formula	space group	case	theory	remark	result
α-gallium mononitride	-	N-site vacancy complexed with an In atom occupying a Ga lattice site, net magnetization 0 μB (q = +1), 1 μB (q = 0)	HISS	the carrier changes its orbital on the way; such barriers missed their lab check, and real ones can be far lower	Marcus-theory energy barrier to electron capture, initial charge +1 0.02 eV
a-Si3N4 slab terminated by NH2 (4.3 nm⁻²) and NH (4.3 nm⁻²)	-	reaction NH2* + EtSH → SEt* + NH3 (EtSH = ethanethiol), in-plane cell area 1.16 nm², pressure of the gas 10 Pa	transition-state theory on HSE06-D3(BJ)//r²SCAN+rVV10	r2SCAN+rVV10 missed its lab check on sticking probabilities; its edge-sharing tetrahedra may be unusually reactive; one patch of a glass that a learned potential made; the slab has a lower form	Arrhenius activation energy of the surface reaction starting from the adsorbed state at 250 °C 1.13 eV; log10(k/s⁻¹) from the adsorbed state at 250 °C 0.8; common logarithm of the rate coefficient for the reverse process (per second) at 250 °C 0.1; log10 of the reactive sticking probability at 250 °C -9.3
one Mo atom on suspended single-layer 1H-MoS2 with one O substituting for S on the upper side	-	landing site for approach from below	r²SCAN+rVV10	this method missed its lab check	vertical displacement from the sheet midplane, upward positive -2.82 Å
GeSi3	P-4m2, no. 115	La atom occupying a Si lattice site, ordered alloy, 2g site coordinated by 2 Si and 2 Ge, mean distance 2.38 Å	HSE06	a charge may not be stable; this method missed its lab check on levels	ZPL for capture of a valence-band hole (initial charge state -1) 0.50 eV; reorganisation energy λ for hole capture by a centre of charge -1 0.14 eV; average phonon energy for hole capture in charge state -1 22 meV; crossing-point barrier for nonradiative multiphonon hole capture by the center in charge state -1 0.25 eV; photoluminescence peak energy for radiative recombination of a valence-band hole with the defect in charge state -1 0.36 eV; photoluminescence linewidth at 300 K for recombination of a valence-band hole with the defect in charge state -1 0.20 eV
AlN glass	-	reaction Al-N + H2 → Al-H + H-N of one molecule with one Al-N bond, at one 1.97 Å bond picked as typical, with the attacked Al bonded to 4 N, and the leaving N to 4 Al at angles of 89°, 107° and 112° to the bond, at the transition state	r²SCAN+rVV10	a learned potential made the glass; other bonds change too; leaves out any barrier to the bond's final parting	Bader effective charge of the Al being attacked 2.41 e; Bader charge on the leaving N atom -2.13 e; Bader charge of the molecule's attacking hydrogen -0.60 e; net Bader charge on the transferring H 0.25 e
CuAl2	I4/mcm	interstitial O, θ phase structure, 96-site supercell	r2SCAN	-	largest principal component of the elastic dipole tensor P 5.5 eV
gas-phase reaction PtO2 → Pt + O2	-	-	r²SCAN+rVV10//PBE0-D3(BJ)	the same calculation in ωB97M-V missed its lab check on main-group barriers	transition-state enthalpy relative to reactants at 298 K, one step 389.1 kJ/mol
TiF(NH2) + F⁺ dissociation channel of isolated TiF2(NH2)⁺	-	-	ωB97M-V//ωB97X-D3(BJ)	not checked against measurements	0 K dissociation energy 15.67 eV
α-AlF3(11-20)	-	reaction Al* + 3 F* + 2 Hacac(g) → Al vacancy + AlF(acac)2(g) + 2 HF(g) at a top Al atom (originally bonded to 5 F), 1.39 nm² slab cell	rev-vdW-DF2//r²SCAN+rVV10	r2SCAN+rVV10 missed its lab check on which materials etch	overall reaction energy per atom removed 2.66 eV
the gas-phase reaction Ru(thd)2 → Ru(thd) + thd	-	thd: 2,2,6,6-tetramethyl-3,5-heptanedionato	PBE0-D3(BJ)	not checked against measurements; a ground state's spin is unsure	bond-breaking enthalpy at 298 K 458.2 kJ/mol; reaction entropy at a temperature of 298 K and a pressure of 1 bar 237 J/(mol K)
non-crystalline In-Ga oxide of metal composition In:Ga = 1:1	-	O atom (bonded to 1 In and 2 Ga; to 2 In and 2 Ga without the defect; 2.45 Å from the defect) at an O vacancy holding two H (charge +2; as one H on metal and a hydroxyl; the missing O was bonded to 1 In and 2 Ga; nearest metals In at 2.0 Å, Ga at 2.2 Å, Ga at 2.2 Å, Ga at 3.2 Å and In at 3.3 Å)	HSE06 on r²SCAN geometries	such values missed their lab check; a learned potential made the glass; the structure isn't a minimum in HSE06	¹⁷O quadrupole coupling constant (C_Q) 4.08 MHz
O-doped zinc-blende GaN with 12.5% anion substitution and compensating cation vacancies on 4.17% of cation sites	-	fully relaxed Ga46N42O6 supercell	r²SCAN+rVV10	not checked against measurements	lattice parameter a 4.484 Å
amorphous In-Ga-Zn-O (In:Ga:Zn = 1:2:1)	-	O atom (bonded to 2 In, 1 Ga and 1 Zn; 3.27 Å from the defect) at interstitial H (charge -1; as a hydroxyl; nearest metals Zn at 2.4 Å, Ga at 2.5 Å, Zn at 2.6 Å, Ga at 2.7 Å and Zn at 2.7 Å)	r2SCAN	not checked against measurements; a learned potential made the glass; it may ionize in a larger cell; metals trap two of the electrons, and in HSE06 such forms are almost never as stable as charge +1; without the cell's charged background, about 0.2 eV higher per unit of positive charge; with the core hole its sign may differ	O 1s binding energy shift in the initial-state approximation, relative to the O mean in the pristine film 0.32 eV; change in the atom's initial-state O 1s binding energy on introducing the defect 0.01 eV
polar orthorhombic (Pca21) HfO2 with Al on 6.25% of the cation sites and compensating vacancies on 1.56% of the O sites	-	(001) film at -2% biaxial strain, one quasi-random Hf30Al2O63 cell, uniform polarization reversal with oxygen crossing the cation planes, through Pbcm	HSE06 on r²SCAN+rVV10 geometries	-	computed E_gap (at the transition state) 5.12 eV
OH⁻-induced cleavage in water of the Ge–Si bond in a Ge(OSiH3)(SiH3)2-SiH3 cluster representing SiGe below its native oxide layer	-	extra explicit waters: 3, etchant: 1 M, mechanism: associative	ωB97M-V/C-PCM//B3LYP-D4	this method missed its lab check	G(reactant complex) − G(separated reactants) at 25 °C 39.2 kJ/mol; ΔG of the first intermediate (adduct) vs. separated reactants at 25 °C 10.2 kJ/mol; relative free energy of the bond-cleaved second intermediate bearing a new group on its center (25 °C, sum of isolated reactants set to zero) 80.8 kJ/mol; ΔG‡ for H transfer via TS3 measured from the separated reactants at 25 °C 86.5 kJ/mol; ΔG of the product complex vs. separated reactants (25 °C) -4.8 kJ/mol
gas-phase reaction Ir(EtCp)(chd) + H2 → IrH(chd) + EtCpH	-	chd: 1,3-cyclohexadiene	r²SCAN-D4//PBE0-D3(BJ)	not checked against measurements	ΔrH(298 K) 237.2 kJ/mol
CoPdP	P4/nmm, no. 129	cell and coordinates from the r²SCAN meta-GGA	HSE06 + Boltzmann transport with a constant relaxation time	the same calculation in r2SCAN missed its lab check on Hall coefficients for a constant mean free path; the mean Hall coefficient's sign depends on the scattering that is assumed	weak-field ordinary Hall coefficient at 295 K with the magnetic field along the a axis 5.37 ×10⁻¹⁰ m³/C; weak-field ordinary Hall constant at 295 K for a c-axis field (positive if hole-like) -4.95 ×10⁻¹⁰ m³/C; 295 K ordinary Hall coeff. (low field, avg. over directions, − for electrons, + for holes) 1.93 ×10⁻¹⁰ m³/C
Cl_O in a-Ga2O3	-	per-site values, averaged	HSE06	a learned potential made the glass; not checked against measurements	reaction energy ΔE for V_O (charge 0) + ½Cl2 → filled site (charge +1) with EF at the conduction band minimum (negative if favourable) -0.29 eV; reaction energy ΔE for V_O (charge +2) + ½Cl2 → filled site (charge +1) with EF at the conduction band minimum (negative if favourable) -2.23 eV
single Ru adatom on graphene under 3% of biaxial tension	-	-	transition-state theory on PBEsol with r²SCAN+rVV10's prefactor	the same calculation in r2SCAN+rVV10 missed its lab check on barriers	single-path hopping rate in the most favourable direction at 25 °C 0.0016 s⁻¹; single-path hopping rate in the most favourable direction at 100 °C 2.3 s⁻¹; single-path hopping rate in the most favourable direction at 250 °C 9400 s⁻¹; single-path hopping rate in the most favourable direction at 400 °C 940000 s⁻¹
amorphous InGaZnO4	-	O atom (bonded to 2 In, 1 Ga and 1 Zn; 3.28 Å from the defect) at interstitial H (charge -1; as a hydroxyl; nearest metals Zn at 2.6 Å, Zn at 2.7 Å, In at 2.7 Å, Ga at 3.1 Å and Ga at 3.3 Å)	r2SCAN	not checked against measurements; a learned potential made the glass; metals trap two of the electrons, and in HSE06 such forms are almost never as stable as charge +1; includes a lasting rearrangement of the glass; without the cell's charged background, about 0.2 eV higher per unit of positive charge; with the core hole its sign may differ	O 1s binding energy shift in the initial-state approximation, relative to the O mean in the pristine film 0.53 eV; change in the atom's initial-state O 1s binding energy on introducing the defect 0.09 eV
F_O in a-In2O3	-	in place of an O atom that was bonded to four In atoms at 2.17, 2.18, 2.29 and 2.37 Å	HSE06	a learned potential made the glass; not checked against measurements; one site in one model	reaction energy ΔE for V_O (charge +2) + ½F2 → filled site (charge +1) with EF at the conduction band minimum (negative if favourable) -3.48 eV
gas-phase reaction BMe2(NMe2) → BMe(NMe2) + Me	-	-	a collision-limit estimate on PBE0-D3(BJ)	not checked against measurements	log10(k∞,max/s⁻¹) at 200 °C -26.8; log10(k∞,max/s⁻¹) at 300 °C -18.9; log10(k∞,max/s⁻¹) at 400 °C -13.3
chd adsorbed on Ir(111) precovered with 11.6 F per nm²	-	1.03 nm² cell, chd: 1,3-cyclohexadiene	rev-vdW-DF2	-	shortest C–Ir bond length between adsorbate and surface 2.22 Å; shortest H–Ir bond length between adsorbate and surface 1.88 Å; longest carbon-carbon bond length in the adsorbate 1.51 Å; r(C–H) within the adsorbate 1.18 Å
the reaction H2* → 2 H* on Ru(0001) precovered with 1.9 dmpd per nm²	-	1.59 nm² cell, dmpd: 2,4-dimethylpentadienyl	rev-vdW-DF2	this method missed its lab check on clean surfaces' barriers	reverse activation energy relative to the separately adsorbed products 0.72 eV; Ea,app (from the gas-phase reactant) -0.22 eV